Computed values

When the reaction Rh(CH2CHCHCH2)(Cp)* → Rh(Cp)* + CH2CHCHCH2* on Rh(211) precovered with 1.7 (Cp) per nm² (in-plane cell area 1.78 nm²) is calculated with rev-vdW-DF2 (remark: the layer rearranges into a higher form than its reference, and a lower one may exist; the search may have missed a lower arrangement of the layer), the stretched Rh-C bond length in the TS geometry (bond breaking) is 2.40 Å, the transition-state imaginary-mode wavenumber with immobile slab atoms, sign dropped is 316 1/cm, the q_ads(TS), net Bader charge is -0.38 e and the ΔZPE‡ (forward) is -0.04 eV.